Calculated properties

compound, space group, theory, ΔHf [eV atom⁻¹]
BiGeTe3, #12, r²SCAN+rVV10, -0.1
SrBaNF, #160, r²SCAN, -2.0